Computed values

At the PBEsol level, a neutral B vacancy (V_B) in ordered Nb2In0.5Ga0.5B [P-6m2] (periodic cell with 32 atoms) shows a density of states within about 0.4 eV of the Fermi level of 0.479 states/eV per atom.

According to r2SCAN, a neutral C vacancy (V_C) in Nb2WCN2 [P-6m2] (periodic cell with 24 atoms) has a density of states within about 0.4 eV of the Fermi level of 0.354 states/eV per atom.

At the rev-vdW-DF2 level, neutral N in an interstitial position (N_i) in Mg6Pd5Sn [C2/m] (periodic cell with 24 atoms) shows a density of states within about 0.4 eV of the Fermi level of 0.320 states/eV per atom.

At the TM level, In5N2P2Sb [I-4m2] shows a density of states within about 0.4 eV of the Fermi level of 0.205 states/eV per atom.